Calculated properties

α-cristobalite SiO2(101) surface with 4.9 single silanol groups/nm², reaction O-H* + SiH2Me2 → O-SiHMe2* + H2 (first ligand exchange), slab area 1.63 nm² per cell; transition-state theory on r²SCAN+rVV10 (remark: this method missed its lab check on barriers); log10 surface reaction rate constant (s⁻¹, from the adsorbed state, 300 °C) -1.2; log10 surface reaction rate constant (s⁻¹, from the adsorbed state, 400 °C) 0.7